Simulation summary

- (0001) Sb2TeI surface (space group R-3m): r²SCAN+rVV10 IP 4.67 eV
- (10-10) Ca2Mg(CO3)3 surface (space group P31c): DFT (r2SCAN) IP 5.88 eV
- RbBaI3 (space group R-3), (0001) surface: DFT (r2SCAN) IP 7.26 eV
- (11-20) Zn3BeS4 surface (space group R3m): DFT (r2SCAN) IP 6.38 eV
- (011) Na3BeAlSi2O8 surface (space group P21212): DFT (r2SCAN) IP 5.73 eV
- (110) Ga2GeTe surface (space group I-42d): DFT (r2SCAN) IP 4.81 eV
- (001) BaSiSe3 surface (space group C2/m): r²SCAN+rVV10 IP 5.15 eV
- (11-20) CdMnTe2 surface (space group R3m): DFT (r2SCAN) IP 5.67 eV
- Pb3CdSe4 (space group R-3m), (01-18) surface: r²SCAN+rVV10 IP 4.60 eV
- (001) Hg3CdS4 surface (space group I-42m): r²SCAN+rVV10 IP 5.83 eV
- (011) beta-NiC2O4 surface: r²SCAN+U IP 7.50 eV
- (110) sodalite-type Ca4Al6O12S surface (space group I-43m): DFT (r2SCAN) IP 4.81 eV
- KSbS2 (space group C2/c), (001) surface: r²SCAN+rVV10 IP 4.86 eV
- (01-12) NbVF6 surface (space group R-3): r²SCAN+rVV10 IP 4.49 eV
- (211) SrSiO3 surface (space group Pm-3m): DFT (r2SCAN) IP 6.03 eV
- (10-10) Y3CuGeSe7 surface (space group P63): DFT (r2SCAN) IP 5.56 eV
- (011) Sc2TeSe2 surface (space group Immm): DFT (r2SCAN) IP 5.77 eV
- (100) SiAsS surface (space group C2/m): r²SCAN+rVV10 IP 5.31 eV
- (10-14) NaInSe2 surface (space group R-3m): DFT (r2SCAN) IP 5.42 eV
- (1-10) Li2Mn3O7 surface (space group P-1): DFT (r2SCAN) IP 5.45 eV
- Li3BiO4 (space group P2/c), (100) surface: DFT (r2SCAN) IP 4.89 eV
- (010) MgAl2GeN4 surface (space group Pmn21): DFT (r2SCAN) IP 4.91 eV
- (001) Sr2Ca2As2O surface (space group I4/mmm): r²SCAN+rVV10 IP 3.01 eV
- (11-20) KAsF6 surface (space group R-3): DFT (r2SCAN) IP 10.05 eV